Calculated properties

Formula  Symmetry  Method  Remark  CBM effective mass [m0]
tetragonal Tl2LiIrCl6  I4/m, tetragonal  LDA  -  0.74
monoclinic BaSrTa4O12  P2/m, monoclinic  HISS  -  1.48
Li2YGaTe4  I-4  GGA-PBEsol  -  0.57
monoclinic Sn2GeSi5  Pm, monoclinic  HISS  doubtful  0.23